| crystal | case | functional | remark | electron affinity [eV] |
|---|---|---|---|---|
| GeBi<sub>2</sub>Te<sub>4</sub> | freestanding sheet, uniaxially strained by +2% along a shortest lattice vector | PBE0@PBE | doubtful | 4.00 |
| Cd2SSe | sheet | LAK | doubtful | 4.36 |
| WS<sub>2</sub> | freestanding sheet, uniaxially strained by +1.5% along a shortest lattice vector | DFT-LDA | - | 4.16 |
| SnHfS<sub>4</sub> | freestanding sheet | WC | - | 6.28 |
| MoTe<sub>2</sub> | freestanding sheet | DFT-LDA | - | 3.92 |
| ordered In<sub>0.5</sub>Ga<sub>0.5</sub>S<sub>0.5</sub>Se<sub>0.5</sub> | freestanding sheet | r2SCAN meta-GGA | doubtful | 4.33 |
| Ge2SeTe | sheet, -2% uniaxial strain in its plane, at right angles to a shortest lattice vector | PBE0@PBE | - | 3.16 |
| GeBi<sub>2</sub>STe<sub>3</sub> | freestanding sheet | GGA-PBE | doubtful | 4.87 |
| BiCdSe<sub>2</sub>Cl | freestanding sheet | HSE06@PBE | - | 4.71 |
| VBiBr<sub>6</sub> | freestanding sheet, uniaxially strained by +3% along a shortest lattice vector | r2SCAN meta-GGA | - | 5.81 |
| GeSc<sub>2</sub>Se<sub>4</sub> | freestanding sheet, biaxial strain ε<sub>∥</sub> = +1.5% | HSE06 hybrid DFT | doubtful | 4.64 |
| ordered Mg<sub>0.5</sub>Cd<sub>0.5</sub>Cl<sub>2</sub> | freestanding sheet, biaxial strain ε<sub>∥</sub> = +0.75% | revPBE+D3(BJ) | - | 3.36 |
| SnTiTeSSe<sub>2</sub> | freestanding sheet, biaxial strain ε<sub>∥</sub> = +2% | rSCAN | - | 5.75 |
| SnHf<sub>2</sub>S<sub>3</sub>Se<sub>3</sub> | freestanding sheet, biaxial strain ε<sub>∥</sub> = -3% | GGA-PBE | - | 5.32 |
| GeSb<sub>2</sub>Se<sub>4</sub> | freestanding sheet | HSEsol | doubtful | 5.61 |
| GeSb2Se2Te2 | sheet, +1.2% biaxial strain in its plane | r2SCAN meta-GGA | doubtful: the k-points may have missed a band edge, or a crossing of bands | 3.97 |
| Bi2Sb2SeTe5 | sheet, +1.5% uniaxial strain along a shortest lattice vector | RPBE | - | 4.41 |
| TiSeTe | sheet | HSE06 hybrid DFT | doubtful | 4.96 |
| Sn2CO2 | sheet, +3% biaxial strain in its plane | WC | - | 6.24 |
| ordered InSe<sub>0.5</sub>S<sub>0.5</sub> | freestanding sheet, uniaxial strain ε<sub>yy</sub> = +4%, y in-plane and ⊥ shortest lattice vector | GGA-PBEsol | - | 4.61 |
| ordered Hf<sub>0.5</sub>Ti<sub>0.5</sub>SSe | freestanding sheet, biaxial strain ε<sub>∥</sub> = +1.5% | GGA-PBE | - | 5.40 |
| MoSSe | sheet | HSE06@PBE | doubtful | 4.07 |
| CoNiBr4 | sheet, +2.25% biaxial strain in its plane | r2SCAN meta-GGA | - | 5.30 |
| ordered InTe<sub>0.5</sub>Se<sub>0.5</sub> | freestanding sheet, uniaxial strain ε<sub>yy</sub> = +1%, y in-plane and ⊥ shortest lattice vector | HSE06 hybrid DFT | doubtful | 3.90 |